PBEsol gives galena (PbS) in Fm-3m (+1% biaxial strain in the (111) plane) an E(ε) − E(0) of 1.312 meV per atom and an average in-plane normal stress (+ tensile, − compressive) of 0.812 GPa. LDA gives the copper indium aluminum selenide CuIn4AlSe8 in P-42m, #111 a min. optical phonon freq. at Γ (imag. as negative) of 38.86 cm-1. r²SCAN gives MgPb3SnS5 in R3m a formation energy from the elements of -0.79 eV/atom. AM05+SOC gives intermetallic HfZnAl2 in I4/mmm, #139 a mean density of states in a window of roughly ±0.2 eV centred on EF of 0.667 states/eV per atom and an average Fermi velocity of 4.742 10⁵ m/s.